With PET-MAD-S 1.6 (machine-learned potential), we obtain for cubic BAs (F-43m) an E_f of -0.1 eV atom⁻¹. Calculations on Cs2 S5 (C2/m, no. 12) with PET-OMAD-S (machine-learned potential) yield an E_f of -0.6 eV atom⁻¹. Calculations on Cr1 Mo2 N4 Ru1 (P3m1, no. 156) with SevenNet-0 (machine-learned potential) yield an E_f of -0.1 eV atom⁻¹. Calculations on Ag2 Co1 S4 Sn1 (I-4, no. 82) with HSE06 hybrid DFT yield an E_f of -0.5 eV atom⁻¹. With r2SCAN meta-GGA, we obtain for SmAuO2 (R-3m) (remark: doubtful: it includes the strain energy of another functional's geometry) an E_f of -2.2 eV atom⁻¹. Calculations on Co4 Fe4 Ni1 Pt1 (Amm2, no. 38) with SevenNet-l3i5 (machine-learned potential) yield an E_f of -0.1 eV atom⁻¹. With TPSS, we obtain for Ge5 Se1 Sn1 Te5 (Cm, no. 8) (remark: doubtful: it includes the strain energy of another functional's geometry) an E_f of -0.2 eV atom⁻¹. With DFT-LDA, we obtain for Ni5Cu3 (Cmmm) (remark: doubtful: it includes the strain energy of another functional's geometry) an E_f of 0.0 eV atom⁻¹. With r2SCAN+rVV10, we obtain for Mo1 Pt2 S8 V1 (P2, no. 3) an E_f of -0.7 eV atom⁻¹. Calculations on C5 Si1 Zr4 (R3m, no. 160) with r2SCAN+rVV10 yield an E_f of 0.2 eV atom⁻¹. Calculations on Ge1 Hf1 Ru1 (P-62m, no. 189) with r2SCAN meta-GGA yield an E_f of -0.8 eV atom⁻¹. Calculations on Bi1 N2 P1 Sr6 (Fm-3m, no. 225) with PET-OMAD-S+D3(BJ) (machine-learned potential) yield an E_f of -1.0 eV atom⁻¹. With r2SCAN+rVV10+SOC, we obtain for Li6 Sr1 Zn4 (P-6m2, no. 187) an E_f of -0.1 eV atom⁻¹. Calculations on MnPtFe4 (Cmmm) with PET-OMat-S (machine-learned potential) yield an E_f of 0.0 eV atom⁻¹. Calculations on Hf1 Mn1 Ni1 Rh1 (P-42m, no. 111) with PET-OMat-S (machine-learned potential) yield an E_f of -0.4 eV atom⁻¹. Calculations on Mg2Sc3AlO8 (R-3m) with SevenNet-l3i5 (machine-learned potential) yield an E_f of -3.2 eV atom⁻¹.